Computed values

With HSE06, we obtain for the V_Ga-Hᵢ associate in monoclinic Ga₂O₃ (on the Ga site with 4 O neighbours at a mean 1.84 Å, net spin 2 μB at charge 0 and 1 μB at charge -1, in a metastable form at charge 0) (remark: one charge is never the lowest (negative U); the spin is unsure; the carrier changes its orbital on the way; such barriers missed their lab check, and real ones can be far lower) a nonradiative electron capture barrier in the Marcus approximation, charge state 0 before capture of 0.71 eV.